Simulation summary

[SCAN+rVV10] V₈NiPd (space group No. 65) (remark: doubtful: it includes the strain energy of another functional's geometry): ΔE_mix vs. I4/mmm V₄Pd and I4/mmm V₄Ni = 14.09 meV per atom